Calculated properties

With r2SCAN, we obtain for C4SiGe3 in R3m a computed band gap Eg of 0.00 eV.

Calculations on BaSrZnMoO6 in F-43m with HSE06 yield a computed band gap Eg of 3.72 eV.

Calculations on NaCl-type SrSe with r2SCAN yield a computed band gap Eg of 2.65 eV. When it is measured, the optical gap is 3.73 eV (NaCl type, 300 K, absorption edge).

With LDA, we obtain for LaTi2CoIr in Cmcm a computed band gap Eg of 0.00 eV.

With ωB97X, we obtain for Bi3SbS3Te3 in Pm (-1.6% uniaxial strain along [010]) a computed band gap Eg of 4.80 eV.

Calculations on CdZn3Se3Te in Cm with evGW@r2SCAN yield a computed band gap Eg of 1.81 eV.

With HSE06, we obtain for Rb3K2AgO2Te in P-4m2 a computed band gap Eg of 2.51 eV.

With OFR2, we obtain for Heusler MgNi2Sb a computed band gap Eg of 0.00 eV.

With HSE06+D3(BJ), we obtain for WRe2S5Te in P3m1 (on the lattice of WTa2S5Te) a computed band gap Eg of 0.00 eV.

Calculations on Sn2PtSe6 in P-31m (-0.75% biaxial strain in the (0001) plane) with MN15-L yield a computed band gap Eg of 1.24 eV.

With HSE06, we obtain for CuSnPTe in R3m (on the lattice of CuSnAsTe) a computed band gap Eg of 0.00 eV.

Calculations on Fe2Ni2Ga in R-3m with HSE12s yield a computed band gap Eg of 0.00 eV.

With PBEsol+SOC, we obtain for RuAu3 in Pm-3m a computed band gap Eg of 0.00 eV.

With HSE06, we obtain for RuW2AlN4 in P3m1 a computed band gap Eg of 0.00 eV.

With HSEsol, we obtain for NaTlSe2S in Cm a computed band gap Eg of 1.33 eV.

Calculations on ordered AuBr0.5I0.5 in P-42_1m (+1% uniaxial strain along [110]) with evGW0@r2SCAN yield a computed band gap Eg of 2.62 eV.